First-principles data

[GGA-PBEsol] MgMnCo2Ag2 (P21/m): electronic density of states near the Fermi level (within about 0.4 eV) = 0.950 states/eV per atom, spin polarisation near the Fermi level = -17.80 %, max. atomic spin moment ms = 2.705 μ_B
[PET-MAD-S 1.6 (machine-learned potential)] Sc2NF2Br (P-6m2): K0 = 106 GPa